Crystal & Symmetry & Method & Remark & Mean electron mass [m_e] \\
\hline
rhombohedral ReCu₂Cl₆ & R-3 & r2SCAN+rVV10 & not the ground state; doubtful & 1.58 \\
monoclinic Al₂PAs & Cm & LAK & doubtful & 0.35 \\